Within HSE06, CuInAl3GaO8 (R3m, rhombohedral) (-0.5% biaxial strain in the (0001) plane) is found to have a V/N of 10 Å^3/atom. NbRh5 (Cmmm, orthorhombic) was studied in GGA-PBEsol, where its V/N equals 14 Å^3/atom.